Computed values

formula & symmetry & system & theory & remark & result \\
\hline
silanol-terminated SiO$_{2}$ (α-cristobalite, (101) face) with 4.9 single ≡Si–OH sites per nm² & - & C atom (bonded to H and 2 C; one of 3 alike) of intact adsorbed Sc(MeCp)3, coverage 0.61 × 10¹⁴ cm⁻² & PBEsol ΔSCF on r2SCAN+rVV10 geometries & not checked against measurements; partly dissociated, with a bond stretched by over 18% & core-level C 1s binding-energy shift (relative to C bonded to H, 2 C and Sc in gaseous Sc(MeCp)3, a mean over 3 such atoms) -0.94 eV \\
reaction Ru(CH3C(CH2)CC(CH2)CH3)(dmpd)* → Ru(dmpd)* + CH3C(CH2)CC(CH2)CH3* on Ru(10-11) & - & dmpd: 2,4-dimethylpentadienyl & r2SCAN+rVV10//rev-vdW-DF2 & the same calculation in rev-vdW-DF2 missed its lab check; close to its periodic image, so may depend on the cell's size & activation energy from the adsorbed reactant 0.58 eV \\
N on O's site with added H near the interface of amorphous SiO2 on amorphous InGaZnO4 & - & 6.3 Å into the amorphous InGaZnO4 from interface 2 & r2SCAN & one site in one model; the glass itself may hold the carrier; an unsure charge correction; the same calculation in HSE06 missed its lab check & +2/0 trap level above the valence band edge of amorphous InGaZnO$_{4}$ 1.07 eV \\
tetragonal TiPbO$_{3}$ & P4mm & interstitial Ag atom & G0W0@r2SCAN + r2SCAN relaxation energies & a lower state may be missing; less sure for a partly filled d or f shell; the host's gap is unsure; not converged with the cell's size; not checked against measurements & (+3/+1) transition level above the valence band 0.59 eV \\
initially bare α-Al2O3(1-102), after replacing 0.8 O per nm² by S & - & reaction O(surface) + H2S(g) → S(surface) + H2O(g), A = 1.22 nm² per surface cell & r2SCAN+rVV10 & not checked against measurements & average reaction energy from zero to this coverage 0.63 eV \\
splitting of surface-bound TaCl$_{5}$ into adsorbed TaCl$_{4}$ and one chlorine adatom on the aluminum-terminated (110) face of Al$_{3}$Ta precovered with 17.2 hydrogen atoms per square nanometer & - & lateral cell area: 1.4 nm² & rev-vdW-DF2 & this method missed its lab check on clean surfaces' barriers; the surface itself rearranges; it may split as it lands; the search may have missed a lower arrangement of the layer; may include a further rebuilding of the surface & activation energy from the adsorbed reactant 0.09 eV \\
cubic La$_{2}$O$_{3}$ & Ia$\bar{3}$ & Nb substituting for La, Wyckoff 24d, CN = 6 (O), d$_{avg}$ = 2.45 Å & DD-RSH-CAM & - & upper limit of the stable charge-state range 2 e; lowest stable charge state q -2 e \\
gaseous SeCl(OtBu) & - & name: (tert-butoxo)chloroselenium & ωB97X-D3(BJ) & - & Se–Cl distance 2.166 Å; Se–O distance 1.756 Å; Cl–Se–O valence angle 101 ° \\
AlTi$_{2}$N & P6$_{3}$/mmc & In interstitial migration & r2SCAN & - & magnetic moment of the indium atom in the minimum-energy configuration 0 Bohr magnetons; relaxation volume Ω$_{rel}$ of the lowest-energy state 17.2 Å³; minimum In-Ti distance in the ground state 2.84 Å; minimum In-Al distance in the ground state 3.00 Å \\
bare ($\bar{1}$11) surface of monoclinic HfO$_{2}$ & - & F atom (bonded to Cl) of intact adsorbed ClF3, coverage 0.76 × 10¹⁴ cm⁻² & HSE06 ΔSCF on r2SCAN+rVV10 geometries & its lab check passed, but had no case like this; at best metastable, as a reacted form is lower; less sure, as electrons probably drifted into a level that the hole pulls down & E$_{B}$(F 1s) (adsorbate-free surface E$_{vac}$ = 0, calibrated to one experimental line) 689.53 eV \\
bare Ag(111) surface & - & ordered monolayer of the alkyne C14H26 (R-C≡CH → RCC* + ½ H2, R = dodecyl), areal density 4.63 nm⁻², 1-molecule supercell & rev-vdW-DF2 & not checked against measurements & average reaction energy per adsorbate (uncoated surface and gas as reference, negative = favourable) -1.02 eV; SAM formation energy per area vs the unfunctionalized surface and gas-phase precursor (favorable when negative) -4.7 eV/nm²; work function of the unfunctionalized surface 4.77 eV \\
AlIr & Pm$\bar{3}$m & Ti randomly substituted for Al, 11.8 defects per 100 lattice sites, i.e. 24% of the Al sublattice, static lattice, directionally averaged & LDA + Kubo-Greenwood on PBEsol geometries & spin-orbit coupling, which is left out, would probably raise it; a cell changed shape, which a film might not allow & residual resistivity ρ$_{0}$ 64.3 uOhm cm; ρ$_{res}$/c (c = defect concentration) 5.5 μΩ cm per % of sites \\
amorphous In-Ga-Zn oxide (In:Ga:Zn = 5:1:6) & - & In atom (bonded to 6 O; 3.82 Å from the defect) at interstitial H (charge -1; as H on metal; nearest metals Zn at 1.6 Å, Zn at 1.9 Å, In at 2.0 Å, Zn at 2.2 Å and In at 3.4 Å) & LAK on r2SCAN geometries & such values missed their lab check, which had only other elements; a learned potential made the glass; usually not the lowest form at this charge & C_Q (e²qQ/h) of ¹¹⁵In -114 MHz \\
amorphous In-Ga-Zn-O (In:Ga:Zn = 3:2:1) & - & In atom (bonded to 6 O; 2.65 Å from the defect) at interstitial H (charge +1; as a hydroxyl; nearest metals Ga at 2.4 Å, Ga at 2.6 Å, Ga at 2.6 Å, In at 2.6 Å and In at 2.9 Å) & r2SCAN & such values missed their lab check, which had only other elements; a learned potential made the glass & C_Q (e²qQ/h) of ¹¹⁵In 202 MHz; quadrupolar asymmetry 0.89 \\
amorphous In-Zn oxide (In:Zn = 2:1) & - & O atom (bonded to 4 In; 3.85 Å from the defect) at interstitial H (charge -1; as a hydroxyl; nearest metals In at 2.4 Å, In at 2.7 Å, In at 2.7 Å, In at 3.3 Å and In at 3.4 Å) & HSE06 on r2SCAN geometries & such values missed their lab check; a learned potential made the glass; it may ionize in a larger cell; metals trap two of the electrons, and in HSE06 such forms are almost never as stable as charge +1 & ¹⁷O NMR quadrupolar coupling parameter C_Q 3.20 MHz \\
a-InGaO (In:Ga = 1:2) & - & O atom (bonded to 1 In and 3 Ga at 1.88 to 2.33 Å), quenched structure 3, no defects & r2SCAN with semicore states & such values missed their lab check; a learned potential made the glass & ¹⁷O NMR quadrupolar coupling parameter C_Q 1.97 MHz \\
SiH$_{2}$Cl on Ru/Si-terminated RuSi(110) (CsCl type) with 14.4 Si/nm² precoverage & - & lateral cell area: 0.97 nm² & rev-vdW-DF2 & this method missed its lab check on clean surfaces; the surface itself rearranges & energy of formation from SiH$_{4}$(g), HCl(g) and H$_{2}$(g) -1.24 eV; change in adsorption energy relative to the clean surface (positive = weaker binding) 0.99 eV \\
low-density amorphous InGaZnO$_{4}$ (4.75 g/cm³) & - & O atom (bonded to 1 In, 1 Ga and 1 Zn; 2.98 Å from the defect) at an O vacancy (charge +2; the missing O was bonded to 2 In and 1 Ga; nearest metals Ga at 2.1 Å, In at 2.3 Å, In at 3.2 Å, In at 3.2 Å and Zn at 4.0 Å) & r2SCAN & not checked against measurements; a learned potential made the glass; includes a lasting rearrangement of the glass; without the cell's charged background, about 0.2 eV higher per unit of positive charge; with the core hole its sign may differ & initial-state O 1s core-level binding energy shift relative to the O average in the defect-free film 0.35 eV; O 1s binding energy shift without final-state effects, relative to the same atom in the absence of the defect 0.38 eV \\
decomposition of surface-bound CH$_{3}$CH$_{2}$I to surface-bound C$_{2}$H$_{5}$ and I on Mo(110) with 2.7 coadsorbed CH$_{2}$CHCH$_{2}$ per nm² & - & lateral cell area: 1.12 nm² & harmonic transition-state theory on RPBE//rev-vdW-DF2 & - & log10 of the forward rate constant in s⁻¹ at 200 °C 9.2; log10 of the forward rate constant in s⁻¹ at 300 °C 9.8; log10 of the forward rate constant in s⁻¹ at 400 °C 10.3; base-10 logarithm of the per-site reverse rate constant in s⁻¹ at 300 °C and unit coverages -2.6 \\
oxygen interstitial near the interface between monoclinic ZrO$_{2}$(001) and amorphous SiO$_{2}$ & - & 3.6 Å into the monoclinic ZrO2 from interface 1, bonded to 1 O + 3 Zr at charge +2, bonded to 3 Zr at charge -2 & HSE06 & one site in one model; its depth differs with its charge & total spin magnetization in charge state +2 0.00 Bohr magnetons; shortest interatomic distance from the O atom to a bonded neighbor, O, charge state +2 1.442 Å; IAO charge of the O atom, charge state +2 -0.40 e \\
solid W(C9H14Si)2 (C9H14Si has SMILES C[Si](C)(C)c1ccccc1) & - & molecular crystal, space group P212121, 4 formula units per primitive cell, hypothetical packing copied from the Cr analogue & r2SCAN-D4//rev-vdW-DF2 & the same calculation in rev-vdW-DF2 missed its lab check on differences between like compounds & electronic sublimation energy (no vibrational corrections) 115.1 kJ/mol; enthalpy of sublimation at 298 K, estimated as the static sublimation energy minus 2RT 110.1 kJ/mol; D4 dispersion correction to the static sublimation energy 82.0 kJ/mol \\
surface reaction CCCH(O)O_ads → HCOO_ads + C2_ads over Ir(100) & - & - & harmonic transition-state theory on r2SCAN+rVV10//rev-vdW-DF2 & the same calculation in rev-vdW-DF2 missed its lab check on barriers & log10 of the forward rate constant in s⁻¹ at 200 °C 9.7; log10 of the forward rate constant in s⁻¹ at 300 °C 10.4; log10 of the forward rate constant in s⁻¹ at 400 °C 10.9; base-10 logarithm of the per-site reverse rate constant in s⁻¹ at 300 °C and unit coverages 3.0 \\
reaction Al(C$_{2}$H$_{5}$)$_{3}$Cl* → Al(C$_{2}$H$_{5}$)$_{2}$Cl* + C$_{2}$H$_{5}$* on Al/Cu-terminated η2-CuAl(001) (axes b < c < a) & - & - & optB88-vdW//rev-vdW-DF2 & the same calculation in rev-vdW-DF2 missed its lab check & activation energy from the adsorbed reactant 0.49 eV \\
reaction Si2Cl6* → 2 SiCl3* on Ni/Si-terminated NiSi(111) precovered with 1.9 acac per nm² & - & 1.54 nm² cell, acac: acetylacetonate & harmonic transition-state theory on RPBE//rev-vdW-DF2 & DFT didn't follow the whole path; may be too fast, as any rise to the separated fragments isn't counted; further bonds break past the saddle; the reactant is unbound in this method, so this means little & log10 of the forward rate constant in s⁻¹ at 200 °C -17.1; log10 of the forward rate constant in s⁻¹ at 300 °C -12.0; log10 of the forward rate constant in s⁻¹ at 400 °C -8.4 \\
the aqueous cleavage of the Si-Si bond of SiH-Si at a corner of a ten-atom cage cut from silicon and capped with H, as on a (111) face (a cluster model of silicon) by water (helped by H3PO4) & - & 3 further explicit waters, etchant at 1 mol/L, associative path & ωB97M-V/SMD//B3LYP-D4 & this method missed its lab check & Gibbs free energy of activation ΔG‡ at 25 °C for the greatest climb from the reactants or any previously reached minimum 158.6 kJ/mol; log10 of the Eyring rate constant per bond (s⁻¹) at 25 °C and 1 M etchant -15.0; dilute-limit log k at 25 °C (k = second-order Eyring rate constant per bond in M⁻¹ s⁻¹) -15.0 \\
reaction NiCp(NO)* → Ni(NO)* + (Cp)* on Si-terminated NiSi2(111) precovered with 2.6 N(CH3)2 per nm² & - & lateral cell area: 1.15 nm² & optB88-vdW//rev-vdW-DF2 & the same calculation in rev-vdW-DF2 missed its lab check on clean surfaces' barriers & activation energy from the adsorbed reactant 0.42 eV; transition-state energy relative to the gas-phase reactant -1.06 eV; difference in gas-referenced transition-state energy between the covered and clean surfaces (covered − clean) 0.37 eV \\
reaction Rh(CH2CHCH2)* → Rh* + CH2CHCH2* on Al/Rh-terminated RhAl(110) precovered with 3.0 Cl per nm² & - & lateral cell area: 1.01 nm² & harmonic transition-state theory on rev-vdW-DF2 & this method missed its lab check on clean surfaces' barriers; the layer rearranges into a higher form than its reference, and a lower one may exist; DFT didn't follow the whole path & log10 of the forward rate constant in s⁻¹ at 200 °C 2.5; log10 of the forward rate constant in s⁻¹ at 300 °C 4.3; log10 of the forward rate constant in s⁻¹ at 400 °C 5.6 \\
gas-phase oxidative addition Rh(MeC(NMe)2)(CO)$_{2}$ + N$_{2}$H$_{4}$ → Rh(MeC(NMe)2)(NH$_{2}$)$_{2}$(CO)$_{2}$ & - & Me-amd: N,N'-dimethylacetamidinate & transition-state theory with Eckart tunneling on ωB97M-V//ωB97X-D3(BJ) & this method missed its lab check on rates; spin-contaminated; may be far slower at low pressure & log₁₀[k$_{∞}$(100 °C)/(cm³ molec⁻¹ s⁻¹)] -45.2; log₁₀[k$_{∞}$(200 °C)/(cm³ molec⁻¹ s⁻¹)] -38.9; log₁₀[k$_{∞}$(300 °C)/(cm³ molec⁻¹ s⁻¹)] -34.6; log₁₀[k$_{∞}$(400 °C)/(cm³ molec⁻¹ s⁻¹)] -31.6 \\
Ti & P6$_{3}$/mmc & free-standing (10$\bar{1}$1) nanofilm (thickness 0.45 nm), thickness 4 atomic layers, two Ti-terminated surfaces, each cut 0.37 Å above the underlying layer, T = 300 K, I ∥ [1$\bar{2}$10] & r2SCAN & not checked against measurements; magnetic here, unlike the bulk, perhaps spuriously; very sensitive to the Fermi level & ballistic electrical conductance per unit width with a rigid -0.2 eV shift of the Fermi level 1.20 G₀/nm; ballistic electrical conductance per unit width with a rigid -0.1 eV shift of the Fermi level 0.543 G₀/nm; ballistic electrical conductance per unit width with a rigid +0.1 eV shift of the Fermi level 0.632 G₀/nm; ballistic electrical conductance per unit width with a rigid +0.2 eV shift of the Fermi level 1.97 G₀/nm \\
amorphous In-Ga-Zn oxide (In:Ga:Zn = 2:3:1) & - & O atom (bonded to 3 In and 1 Ga; 3.83 Å from the defect) at interstitial H (charge -1; as H on metal; nearest metals In at 1.9 Å, In at 2.0 Å, Ga at 3.0 Å, Ga at 3.2 Å and In at 3.4 Å) & r2SCAN & such values missed their lab check; a learned potential made the glass; the structure isn't a minimum in HSE06; usually not the lowest form at this charge & ¹⁷O NMR quadrupolar coupling parameter C_Q 2.67 MHz; quadrupolar asymmetry 0.40 \\
a shorted capacitor of polar (Pca21) Hf0.5Zr0.5O2 (001) between Ti-ended TiN(111) electrodes & - & 8 cation planes thick, ordered alloy, rock-salt TiN strained to fit the film, abrupt single-domain model, polarization counted from cubic fluorite, with Nb in place of all the outermost cations and 1/2 O added for each outermost cation at its top interface, polarized toward the top interface & LDA on r2SCAN+rVV10 geometries & not checked against measurements; the reference film became distorted at an interface & electron barrier shift ΔΦ$_{e}$ at the upper interface (nonstoichiometric minus stoichiometric) 0.80 eV \\
H interstitial (H_i) near the interface, o-Hf$_{0.5}$Zr$_{0.5}$O$_{2}$(100) on a-Al$_{2}$O$_{3}$ & - & depth 0.2 Å in o-Hf$_{0.5}$Zr$_{0.5}$O$_{2}$ (from interface 2), 1 O neighbours at q = +1, 1 Al neighbours at q = -1 & HSE06 & one site in one model; a metastable level; the H stays a proton, with its electrons on the stack's own atoms; its depth differs with its charge; this method missed its lab check & trap energy above the o-Hf$_{0.5}$Zr$_{0.5}$O$_{2}$ valence band maximum, 0/-1 transition 2.50 eV; (0/-1) transition level below the conduction band minimum of orthorhombic Hf$_{0.5}$Zr$_{0.5}$O$_{2}$ 3.06 eV; 0/-1 trap level above the valence band edge of amorphous Al$_{2}$O$_{3}$ 2.02 eV; E$_{CBM}$(a-Al$_{2}$O$_{3}$) − ε(0/-1) 3.42 eV \\